Computed values

amorphous InGaZnO4 (a-InGaZnO4), O atom (bonded to 1 In, 1 Ga and 2 Zn; 2.98 Å from the defect) at interstitial H (charge +1; as a hydroxyl; nearest metals Ga at 2.4 Å, Zn at 2.5 Å, Zn at 2.7 Å, Zn at 2.8 Å and Ga at 2.9 Å) by LAK on r²SCAN geometries (remark: such values missed their lab check; a learned potential made the glass; includes a lasting rearrangement of the glass) -> quadrupole coupling C_Q of ¹⁷O -2.74 MHz
monoclinic-phase HfO2(010) capacitor with W(110) electrodes and 5.6 excess O atoms per nm², W atom (bonded to 1 O at 2.04 Å and 10 W at 2.71 to 3.18 Å; bonded to the added O; 4.4 Å into the electrode from the electrode's outer plane) at interstitial O (3.5 Å into the electrode from the electrode's outer plane) in a stack by PBEsol ΔSCF on r²SCAN geometries (remark: atoms' shifts narrowly missed their lab check; one small model of the interface) -> core-level W 4f binding-energy shift (relative to the same atom without the defect) 0.17 eV, initial-state part of the W 4f shift (relative to the same atom without the defect) 0.25 eV, final-state (screening) part of the W 4f shift (relative to the same atom without the defect) -0.08 eV
aqueous cleavage of the Si-O bond of SiF2-O in the ring SiF2O(SiH2O)2 (a cluster model of strained SiO2) by water, 3 further explicit waters, in pure water, an alternative to the lowest path found, associative path by ωB97M-V/SMD//B3LYP-D4 (remark: this method missed its lab check) -> Gibbs energy barrier at 25 °C (largest rise from the reactants or any minimum reached first) 38.0 kJ/mol
AlH adsorbed on the Cu (111) facet by rev-vdW-DF2 (remark: this method missed its lab check) -> formation energy (against Al(s) and H2(g)) -0.21 eV
TiN (100), bare, reaction [C2H6N]* + Ru(tmm)(CO)3 → [C2H6N]Ru(tmm)(CO)2* + CO (Ru(tmm)(CO)3 = tricarbonyl(trimethylenemethane)ruthenium) at a full inhibitor layer of bis(dimethylamino)dimethylsilane (bound by SiMe2(NMe2)2 → SiC4H12N* + C2H6N*; 1.1 per nm²), 1.78 nm² cell, gas at 10 Pa by transition-state theory on r²SCAN+rVV10 (remark: not checked against measurements; its electronic state is in doubt; with estimated vibrations) -> Arrhenius activation energy of the reaction from the adsorbed state (250 °C) 1.63 eV, log10 of the prefactor of the reaction from the adsorbed state in s⁻¹ (250 °C) 13.1, log10 of the rate constant of the reaction from the adsorbed state in s⁻¹ (250 °C) -2.6, log10 of the reaction probability per collision (250 °C) -19.8
Ru(0001) surface with a monolayer of hydrogen adsorbed at fcc hollow sites, surface Ru atom (bonded to 2 H and 9 Ru, and to Sn of the adsorbate; 0.1 Å above the adsorbate-free surface's top heavy atom) beside reacted Sn(NMe2)4 (split into C6H18N3Sn (on Ru) and C2H7N (with H from the slab, with no bond to the surface)), coverage 0.99 per nm² by PBEsol ΔSCF on r²SCAN+rVV10 geometries (remark: its lab check passed, but had no case like this; other products may be lower) -> core-level Ru 3d5/2 binding energy (from the Fermi level, calibrated to one measured line) 279.78 eV, core-level Ru 3d5/2 binding-energy shift (relative to the substrate's own line) -0.21 eV
a bilayer of H-MoSTe (S-Mo-Te from the bottom) on WSe2 sliding from AbA BcB to AbA CaC stacking, sites lettered from the bottom, anions in capitals, strained to a common lattice by optB86b-vdW (remark: not checked against measurements; sensitive to the choice of valence shells) -> interlayer binding energy (in AbA BcB stacking) 25.92 meV/Å², sliding barrier (out of AbA BcB stacking) 22.78 meV per unit cell, sliding barrier per area (out of AbA BcB stacking) 2.391 meV/Å², sliding barrier (out of AbA CaC stacking) 13.11 meV per unit cell, peak interlayer shear stress (out of AbA BcB stacking) 595 MPa
otherwise bare Si(001)-(2×1), reaction GeH3* → GeH2* + H* (decomposition of an adsorbed fragment; the group's H moves to a surface Si atom that is three or more bonds from its site, and its Ge atom bonds to a surface Si atom that is two bonds from its site) at the two atoms of one dimer (Si-GeH3 and Ge-H), 2.36 nm² cell by r²SCAN+rVV10 (remark: a bare dimer is flat rather than buckled in some state; a structure isn't fully relaxed; other bonds change too; the saddle covers only part of the step) -> zero-point correction to the activation barrier -0.11 eV
initially bare a-HfO2 with 10.0 HBr adsorbed per nm², 1.20 nm² cell by r²SCAN+rVV10 (remark: a rebuilt layer, which a real surface needn't reach; from a provisional projection; one patch of a glass that a learned potential made) -> mean Br-Hf ICOHP (added Br bonded to 1 Hf) -4.42 eV, mean Br-Hf bond order ICOBI (added Br bonded to 1 Hf) 0.85
B/Lu co-substituted wurtzite AlN with cation-site fractions of 4.17% B and 4.17% Lu, stress-free, one quasi-random Al44B2Lu2N48 cell by r²SCAN+rVV10 -> density 3.717 g/cm³, effective polar phonon frequency (perpendicular to c) 653 cm-1, effective polar phonon frequency (along c) 610 cm-1
rutile TiO2 with 1 Be for Ti and 2 Ta for Ti in 8 formula units, lowest arrangement found, stress-free, space group Cm, the ideal rutile cell's axes a ≤ b by r²SCAN+rVV10 (remark: this method missed its lab check; the rutile cell is partly reconstructed; the cell is polar, so this may be a frozen ferroelectric's response; undoped rutile TiO2 comes out much too soft) -> soft-mode frequency along a 92 cm-1, soft-mode frequency along b 112 cm-1, soft-mode frequency along c 206 cm-1, soft-mode share of the ionic permittivity along a 0.10, soft-mode share of the ionic permittivity along b 0.67, soft-mode share of the ionic permittivity along c 0.20
Al1 N1, substitutional Fe on the Al site (FeAl), charge +1, 4 unpaired electrons, no free-carrier scattering, 1e20 defects/cm³, 300 K, relaxation-time approximation by r²SCAN + T-matrix and Boltzmann transport (remark: this method missed its lab check on dopants that give free carriers; the defect's scattering is probably a little low; leaves out scattering by the defect's spin or reorientation; sensitive to a small gap between the defect's levels) -> phonon frequency (below which 50% of the heat is carried) 3.3 THz, phonon mean free path (below which 50% of the heat is carried) 420 nm